Computed values

compound & symmetry & functional & result \\
\hline
LaBi5O9 & Cm & r2SCAN+rVV10 & crystal density 8.89 g/cm^3; energy above the convex hull of competing phases 73 meV/atom; atomization energy per atom 4.54 eV per atom \\
ScRhZn & Pnma & r2SCAN & crystal density 7.13 g/cm^3; energy above the convex hull of competing phases 72 meV/atom; atomization energy per atom 4.38 eV per atom; DOS at the Fermi level 0.52 per eV per atom \\